Simulation summary

At the HSE06 level, P_Si in β-Si₃N₄ (P6₃/m, hexagonal) (charge 0, spin 1/2, about C1 symmetry, nucleus: N with 1 P at 1.68 Å and 2 Si at 1.74 to 1.76 Å, 1.68 Å from the atom with the most spin) (remark: this charge is never the stable one) shows a ¹⁴N Fermi contact hyperfine constant of 52.4 MHz, an axial part b of the ¹⁴N hyperfine interaction (A∥ = a_iso + 2b) of 2.23 MHz, a ¹⁴N NQCC of -2.85 MHz, a quadrupolar asymmetry parameter η_Q of 0.57, a Voronoi spin population of the atom of 0.076 electrons and a local s-channel spin population (PAW-sphere projection) of 0.016 electrons.
At the r2SCAN on HSE06 geometries level, Sb_Ga in GaN (charge +1, spin 1/2, about C3v symmetry, nucleus: N with 3 Ga at 1.96 Å and 1 Sb at 2.12 Å, with the most spin) (remark: in a test radical the isotropic part was over 25% off the all-electron value) shows a ¹⁴N Fermi contact hyperfine constant of 88.7 MHz and an axial part b of the ¹⁴N hyperfine interaction (A∥ = a_iso + 2b) of 9.79 MHz.